When In3Se2S2 (Imma, #74) is calculated with vdW-DF-cx (remark: doubtful: it includes the strain energy of another functional's geometry), the formation enthalpy is -0.51 eV/atom. We ran r2SCAN+rVV10 on half-Heusler TiNiGe(110) surface (F-43m, #216) (11.9 Å film) and found that its electron affinity is 4.07 eV. We ran HSE06 on the (110) surface of NaCaP (F-43m) (19.0 Å film) and found that its γ_surf is 0.63 J m-2. When BeZn2S3(010) surface (Imm2, #44) (16.5 Å film) is calculated with LDA (remark: doubtful: it includes the strain energy of another functional's geometry), the γ_surf is 0.68 J m-2. We ran r²SCAN on neutral nitrogen in an interstitial position (N_i) in Hf2Ga2Al (Fdd2, #43) (30-atom cell, from the pure elements) (remark: doubtful) and found that its defect formation energy is -0.63 eV. When the (100) surface of Zr2N2O (C2/m) (15.6 Å film) is calculated with r²SCAN, the electron affinity is 2.46 eV. We ran WC on Sr3In4Ge2(010) surface (C2/m, #12) (6.9 Å film) and found that its DOS within ~0.2 eV of E_F is 0.459 states/eV per atom. We ran r²SCAN on KLiCu2Br4(001) surface (I222, #23) (12.5 Å film) and found that its E_vac − E_VBM is 5.42 eV. When EuIrSn2(001) surface (Cmcm, #63) (7.5 Å film) is calculated with HISS, the total magnetic moment per atom is 1.76 μ_B/atom. When ordered Zr0.8Ti0.2In(110) surface (P4/mmm, #123) (6.5 Å film) is calculated with BEEF-vdW, the DOS within ~0.2 eV of E_F is 1.232 states/eV per atom. We ran optB86b-vdW on Hf7C2N5 (I4/mmm, #139) and found that its DOS within ~0.4 eV of E_F is 0.248 states/eV per atom. We ran SevenNet-l3i5 (machine-learned potential) on BaSrGa2F10 (C2, #5) and found that its polycrystalline transverse sound velocity is 2.153 km s⁻¹ and its Debye temperature from elastic wave velocities is 280.3 K. When CoGeTe(001) surface (Pbca, #61) (16.5 Å film) is calculated with WC (remark: doubtful: it includes the strain energy of another functional's geometry), the γ_surf is 1.06 J m-2. We ran HSE12s on ordered ZnS0.625Se0.375 (Pmm2, #25) and found that its calculated largest eigenvalue gap in the neighborhood of the Fermi level is 2.669 eV and its calculated energy gap between occupied and unoccupied states is 2.669 eV. When Cd3Zn3S4Se2(100) surface (C2, #5) (6.0 Å film) is calculated with HSE12 (remark: doubtful: it includes the strain energy of another functional's geometry), the γ_surf is 0.40 J m-2. We ran HSE06 on HfTi2N2(100) surface (Immm, #71) (7.7 Å film) and found that its vacuum work function is 3.24 eV. We ran rev-vdW-DF2 on SrMg2Rh (R3m, #160) and found that its DOS within ~0.4 eV of E_F is 0.545 states/eV per atom. We ran r²SCAN on Mn substituting for Ag in AgInSe2 (R-3m) (1 in 7) and found that its DOS within ~0.4 eV of E_F is 0.101 states/eV per atom, its spin polarization around the Fermi energy is 1.76 %, its net magnetic moment of the simulation cell (spin only) is 5.048 μ_B and its maximum atom-resolved spin moment is 4.566 μ_B. When a (100) film of NiS2 (about 9 Å thick, with Se for the outermost S) is calculated with PBEsol, the DOS within ~0.2 eV of E_F is 0.672 states/eV per atom. We ran r2SCAN+rVV10 on beta-BFO(100) surface (8.3 Å film) (remark: not the ground state) and found that its electron affinity is 4.78 eV. We ran r²SCAN on a copper dopant on a palladium site (Cu_Pd) (next to 4 Ca and 8 Pd) in CaTaPd6 (P4/mmm, #123) (1 in 24) and found that its unit-cell edge length a is 4.002 Å, its c-axis length is 7.982 Å, its ⟨d⟩ from the doped site to its 12 NNs is 2.891 Å and its volumetric strain based on volume per atom is -0.585 %. We ran HSE12s on Co3Ni4Al7 (Pm, #6) and found that its DOS within ~0.4 eV of E_F is 0.287 states/eV per atom. When the (010) surface of AgInTiS3 (Cmcm) (7.6 Å film) is calculated with PET-MAD-S 1.6 (machine-learned potential), the γ_surf is 0.48 J m-2. When a chromium dopant on a gallium site (Cr_Ga) in zinc-blende gallium(III) nitride (F-43m, #216) (3.7% Cr) is calculated with r2SCAN+rVV10, the net magnetic moment of the simulation cell (spin only) is 2.956 μ_B and the maximum atom-resolved spin moment is 2.420 μ_B. When a palladium dopant on a copper site (Pd_Cu) (site 6 of 6) in Cu11Sb3 (Pm, #6) (1 in 22) is calculated with r²SCAN, the DOS within ~0.4 eV of E_F is 0.253 states/eV per atom. We ran PBEsol on TaW2Mo2(0001) surface (R-3m, #166) (13.7 Å film) and found that its γ_surf is 3.40 J m-2. When Ca2Rh6B(111) surface (Fm-3m, #225) (14.0 Å film) is calculated with HSE06, the calculated band gap is 0.00 eV. We ran BEEF-vdW on FeCoPt2 (I4/mmm, #139) and found that its DOS within ~0.2 eV of E_F is 0.606 states/eV per atom, its ⟨v_F⟩ is 4.294 10⁵ m/s, its spin polarization around the Fermi energy is -39.29 % and its maximum atom-resolved spin moment is 2.987 μ_B. We ran LDA on CaNbIr2Al(100) surface (I-4m2, #119) (8.3 Å film) and found that its vacuum work function is 4.04 eV. When a silver dopant on a magnesium site (Ag_Mg) (site 2 of 3) in Mg7Sb (P-6m2, #187) (1 in 42) is calculated with r²SCAN (remark: doubtful), the ΔE_sub is -0.21 eV. When a 2D form of ScSbS3 (P2_1/m, #11) (1 layer) is calculated with LDA, the electron affinity is 5.14 eV. When VMo4GeSi2(101) surface (I4/mcm, #140) (6.5 Å film) is calculated with HSE06, the calculated band gap is 0.00 eV.